Simulation summary

r2SCAN run on Rh2 Sc1 Zn1 [P4/mmm, No. 123] finished: shear modulus = 68.3 GPa, Young's modulus = 181 GPa, Poisson ratio = 0.32, density = 8.93 g/cm³, hydrostatic bulk modulus = 169 GPa, universal anisotropy index = 0.22
r2SCAN run on Hf1 Mn1 Ti2 [Immm, No. 71] finished: shear modulus = 73.6 GPa, Young's modulus = 188 GPa, Poisson ratio = 0.28, density = 8.31 g/cm³, hydrostatic bulk modulus = 140 GPa, universal anisotropy index = 0.22